compound; space group; theory; computed band gap [eV]
monoclinic Ba₂Ag₅LaSe₅S; Cm; HSE06; 1.99